At the r2SCAN level, ordered W0.375Mo0.625 (Cmmm) shows a reflectance (λ = 450 nm) of 58 %, a reflectance (λ = 550 nm) of 57 %, a reflectance (λ = 633 nm) of 56 % and a reflectance (λ = 650 nm) of 57 %.

According to r2SCAN, Ag1 Al6 Ba1 (P4/mmm) has a reflectance (λ = 450 nm) of 62 %, a reflectance (λ = 550 nm) of 58 %, a reflectance (λ = 633 nm) of 54 % and a reflectance (λ = 650 nm) of 54 %.